{"formula": "dissociative attachment process e + IrClBr → Cl + IrBr⁻ in the gas phase", "xc": "CCSD(T)//ωB97X-D3(BJ)", "remark": "not checked against measurements; a ground state's spin is unsure", "thermochemical threshold E_th(0 K) [eV]": 1.86}
{"formula": "cubic SiC (3C, F-43m) doped with 7.6×10²⁰ cm⁻³ Al (1.56% of the Si sites)", "case": "periodically repeated neutral dopants, lattice constants fixed at the undoped r2SCAN values, no SOC", "xc": "LAK on r2SCAN geometries", "remark": "the same calculation in HSE06 missed its lab check", "optical (conductivity) effective mass of holes [mₑ]": 0.770, "unscreened free-carrier plasma energy [eV]": 1.16}
{"formula": "bare C54-TiSi2(001)", "case": "reaction MoCp2H2 → C10H11Mo* + H* (by C-H scission, with further changes of bonds; MoCp2H2 = bis(cyclopentadienyl)dihydridomolybdenum), 1.57 nm² cell", "xc": "r2SCAN+rVV10", "remark": "this method missed its lab check on barriers; a higher saddle may lie on the way; the adsorbed molecule has a nearly broken bond; the slab has a lower form", "activation energy E_a referenced to the adsorbed state [eV]": 0.43}
{"formula": "WRh3", "sg": "P63/mmc", "xc": "r2SCAN with spin–orbit coupling", "remark": "not checked against measurements", "areal ballistic conductance for transport normal to the (0001) plane [×10¹⁵ S/m²]": 0.758, "areal ballistic conductance for transport normal to the (10-10) plane [×10¹⁵ S/m²]": 0.630, "areal ballistic conductance for transport normal to the (11-20) plane [×10¹⁵ S/m²]": 0.622, "areal ballistic conductance for transport normal to the (10-11) plane [×10¹⁵ S/m²]": 0.769, "orientation-averaged ballistic conductance per unit area [×10¹⁵ S/m²]": 0.718}
{"formula": "amorphous indium gallium oxide with an atomic In:Ga ratio of 1:5", "case": "O atom (neighbours Ga at 1.89 Å (which has 4 O), Ga at 1.89 Å (4 O), Ga at 1.94 Å (3 O); 3.2 Å from the defect) at an O vacancy holding one H (charge 0; as H on metal; the missing O was bonded to 1 In and 2 Ga; nearest metals Ga at 1.8 Å, Ga at 2.0 Å, In at 2.1 Å, Ga at 3.6 Å and Ga at 3.6 Å)", "xc": "r2SCAN", "remark": "a learned potential made the glass; it may ionize in a larger cell; this form is never the stable one in HSE06", "l = 0 component of the spin population in the atom's PAW augmentation sphere [electrons]": 0.010, "on-site p spin magnetisation within the PAW radius [electrons]": 0.034}
{"formula": "HfO2", "sg": "P21/c", "case": "baddeleyite-type, a < b < c setting, β = 100°, [100] compression with zero transverse and shear stresses", "xc": "RPBE", "remark": "not checked against measurements", "ideal strength in compression (first peak of true stress vs. strain) [GPa]": 18.1, "compressive strain (L_0 − L)/L_0 at the stress peak [%]": 12}
{"formula": "MeOH adsorbed on bare Rh(111)", "case": "coverage 1.01 per nm², intact", "xc": "vdW-DF2", "remark": "the same calculation in r2SCAN+rVV10 missed its lab check", "adsorption energy E_ads (negative = exothermic) [eV]": -0.52}
{"formula": "isolated neutral Li–Si diatomic system", "case": "unrestricted formalism, lowest electronic state obtained", "xc": "scalar-relativistic r2SCAN", "⟨S**2⟩ at r = 0.05 Å": 0.76, "⟨S**2⟩ at r = 0.07 Å": 0.76, "⟨S**2⟩ at r = 0.1 Å": 0.76, "⟨S**2⟩ at r = 0.125 Å": 0.76, "⟨S**2⟩ at r = 0.15 Å": 0.76, "⟨S**2⟩ at r = 0.2 Å": 0.76}
{"formula": "HfZrO4", "sg": "Pc", "case": "Ga on Hf's site, polar orthorhombic phase, Hf and Zr in alternate (001) planes, charge -2, spin 1/2, about C1 symmetry, nucleus: O with 2 Zr at 2.06 to 2.16 Å and 1 Hf at 2.09 Å, 2.67 Å from the atom with the most spin", "xc": "r2SCAN on HSE06 geometries", "remark": "this charge is never the stable one", "Voronoi spin population of the atom [electrons]": 0.043}
{"formula": "otherwise H-covered Si(001)-2×1", "case": "band of the bend of GeH bonded to Cl and two Si (the lower in wavenumber of 2 such; one mode per cell) at the reacting site before the step Cl* + H* → HCl(g) (with one atom from each of two neighbouring top atoms that aren't dimerised (GeH-Cl and GeH-H); each site atom also has an outer H), 2.4 nm² cell", "xc": "PBEsol", "ω_harm [1/cm]": 566}
{"formula": "Rh2Si-terminated MnP-type RhSi(101) / 7 atomic planes of Ta-terminated rock-salt TaN(111) / Rh2Si-terminated MnP-type RhSi(101) junction", "case": "films in order from the bottom, supercell of 4/12/4 surface cells, strained ≤ 3.1% to match, close-packed rows of each film at 11° then 11° to those of the film below, no misorientation between the two leads", "xc": "r2SCAN", "remark": "this method missed its lab check; an idealized interface; a layer is distorted or partly rebuilt", "work of adhesion between the TaN and the upper RhSi [J/m^2]": 4.54}
{"formula": "SiO2 glass", "case": "reaction Si-O + HBr → Si-Br + H-O of one molecule with one Si-O bond, at a typical Si–O–Si linkage of 128°, breaking bond 1.62 Å, target Si bonded to 4 O, leaving O to 2 Si", "xc": "PBE0-D3(BJ) on r2SCAN+rVV10 geometries", "remark": "not checked against measurements; a learned potential made the glass", "reactant complex energy with respect to the isolated molecule and the empty glass [eV]": 0.65}
{"formula": "CH3C(CH3)NH adsorbed on Al-terminated Al3Ta(110)", "xc": "RPBE//rev-vdW-DF2", "remark": "the same calculation in rev-vdW-DF2 missed its lab check", "E_ads (negative if bound) [eV]": -0.65, "formation energy (gas-phase references: CH4, NH3, H2) [eV]": 2.83}
{"formula": "a-In–Ga–Zn–O with cation ratio In:Ga:Zn = 1:3:2", "case": "Zn atom (neighbours O at 1.96, 2.00 and 2.03 Å; H at 1.66 Å; nearest metal Zn at 3.04 Å; 1.66 Å from the defect) at interstitial H (charge -1; as H on metal; nearest metals Zn at 1.7 Å, Zn at 1.7 Å, Ga at 2.8 Å, Ga at 3.0 Å and Ga at 3.4 Å)", "xc": "LAK ΔSCF on r2SCAN geometries", "remark": "not checked against measurements; a learned potential made the glass; usually not the lowest form at this charge; without the cell's charged background, about 0.2 eV higher per unit of positive charge", "Zn 2p binding energy relative to the average for zinc in the defect-free film [eV]": 0.23}
{"formula": "Cu2O", "sg": "Pn-3m", "case": "interstitial H, in its lowest form at each charge", "xc": "HSE06", "remark": "the supercell may bias an open shell's anisotropy; not checked against measurements", "minimum principal component of the elastic dipole tensor for q = 0 (positive = expansive) [eV]": 1.2, "intermediate eigenvalue of the elastic dipole tensor in charge state 0 (positive for lattice expansion) [eV]": 1.2, "highest principal component of the elastic dipole tensor, P_max (charge state 0, positive for expansion of the host) [eV]": 3.1}
{"formula": "gas-phase dissociative ionization e⁻ + dmamp → (CH3)2NCH2C(CH3)2 + O⁺ + 2 e⁻", "case": "parent molecule: 1-dimethylamino-2-methyl-2-propoxyl radical", "xc": "B2GP-PLYP-D3(BJ)//ωB97X-D3(BJ)", "remark": "not checked against measurements", "thermochemical threshold E_th(0 K) [eV]": 17.37}